DFT results

At the HSE06 ΔSCF on r2SCAN+rVV10 geometries level, a surface Zn atom (bonded to 3 O, and to F of the adsorbate; 1.4 Å below the adsorbate-free surface's top heavy atom) beside reacted ClF3 (split into ClF2 (on O and Zn) and F (on Zn)) on hydroxylated wurtzite ZnO(0001) surface with 5.6 OH per nm² in bridge sites (adsorption density 0.92 nm⁻²) (remark: its lab check passed, but had no case like this; the slab has an unscreened polarization field; the slab's own field lowers the top's lines by roughly 0.2 eV against the substrate's; its calibration, in a metal, may not carry over; other products may be lower) shows a Zn 2p3/2 binding energy (referenced to the vacuum level of the adsorbate-free surface, calibrated to one measured line) of 1024.52 eV.